Simulation summary

diamond cubic Si [Fd-3m], Ge on Si's site next to interstitial Co, charge +1, spin 1, about C2v symmetry, nucleus: Co with 9 Si at 2.42 to 2.75 Å and 1 Ge at 2.77 Å, part of the defect and with the most spin / hybrid DFT (HSE06) (remark: transition-metal guests' couplings missed their lab check; the orbital term is left out, and may be large) / isotropic HFC a_iso for cobalt-59: -123 MHz / anisotropic ⁵⁹Co hyperfine parameter b (A∥ = a + 2b): 0.80 MHz